First-principles data

crystal & symmetry & case & theory & result \\
\hline
orthorhombic PbRu3O8 & Cmmm & -1.5% (001) biaxial strain, out-of-plane dimension fixed & DFT (PBE) & average nearest-neighbor distance ⟨dNN⟩ 1.965 Å; smallest first-neighbour distance of ruthenium 1.915 Å; maximum first-shell bond length around ruthenium 2.012 Å \\
orthorhombic Ag3Cu3Sn2 & Pmm2 & -1.5% (001) biaxial strain, out-of-plane dimension fixed & DFT (PBEsol) & average nearest-neighbor distance ⟨dNN⟩ 2.718 Å; smallest first-neighbour distance of copper 2.681 Å; maximum first-shell bond length around copper 2.996 Å \\
monoclinic MgZn2S3 & Cc & shear strain of +3.6% between the [001] and [010] directions & DFT-LDA & average nearest-neighbor distance ⟨dNN⟩ 2.315 Å; smallest first-neighbour distance of zinc 2.293 Å; maximum first-shell bond length around zinc 2.315 Å \\
RuNbN2 & I41/amd & on the lattice of TiNbN2 & DFT (PBEsol) & average nearest-neighbor distance ⟨dNN⟩ 2.125 Å; mean bond length between the Ru site and its 6 nearest neighbours 2.139 Å \\